First-principles data

formula	system	method	remark	bond length Mo-O [Å]	shortest bond length Mo-Mo [Å]	longest bond length Mo-Mo [Å]	bond length Mo-F (to the adsorbate) [Å]
half-monolayer (2×1) phase of O in triply coordinated sites on Mo(110)	surface Mo atom (bonded to O and 10 Mo, and to F of the adsorbate; 1.1 Å below the adsorbate-free surface's top heavy atom; one of 4 alike) beside reacted F2 (split into 2 × F (on Mo)), surface concentration Γ = 0.89 nm⁻²	r2SCAN+rVV10	other products may be lower	2.05	2.54	3.25	2.32